First-principles data

Crystal  Space group  System  Method  Remark  Result
Sb2O3  P-3m1  -  revTPSS  doubtful: the gap is so narrow that the bands may be inverted  hole effective mass (harmonic mean over directions) 0.783 m_e
ZnSiO3  R32  -  PBE  doubtful  hole effective mass (harmonic mean over directions) 1.308 m_e
PbCdSe2  R3m  -  PBE  -  conduction-band effective mass 0.23 m_e
half-Heusler TiPtGe  F-43m  +1% biaxial strain in the (111) plane  LDA  doubtful: it includes the strain energy of another functional's geometry  elastic strain energy 8.095 meV per atom